crystal & symmetry & method & calculated E_g [eV] \\
\hline
Rb2Ga2Sb2O7 & P-3m1 & HSE06 & 4.56 \\
K6CdO4 & P63mc & an optimally tuned hybrid with spin-orbit coupling & 3.96 \\